First-principles data

- delta-NiIn, (110) surface plane, spin-paired calculation: DFT-r2SCAN electron work function 4.5 eV
- Cu₈Au₂Si (C2/m), (112) surface plane: DFT-r2SCAN electron work function 4.9 eV
- AuIn (Pnma), (211) surface: RPBE electron work function 4.2 eV
- Sc2AsSe (P63/mmc), (10-12) surface: DFT-r2SCAN electron work function 2.9 eV